compound	case	theory	remark	Si 2p3/2 XPS peak shift in binding energy, referenced to Si with 4 bonded Cl neighbours in SiCl4 vapour [eV]	Si 2p3/2 binding-energy shift excluding final-state relaxation, relative to Si coordinated to 4 Cl in gaseous SiCl4 [eV]	final-state contribution to the Si 2p3/2 core-level shift relative to Si bonded to 4 Cl in gas-phase SiCl4 [eV]
OH-terminated α-cristobalite SiO2(101) bearing 4.9 single Si–OH groups per square nanometer	Si atom (in Cl3H2HfO3Si; bonded to 3 O, and to O of the surface) of the adsorbed product of the step Si-O-H* + HfCl4 → Si-O-HfCl3* + HCl (earlier: SiCl4 binds at O-H and loses Cl as HCl, then H2O replaces the grafted group's Cl with OH, releasing HCl (three times)), at a coverage of 0.61/nm²	r²SCAN ΔSCF on r²SCAN+rVV10 geometries	not checked against measurements; the product may have lower forms	-1.93	-1.95	0.02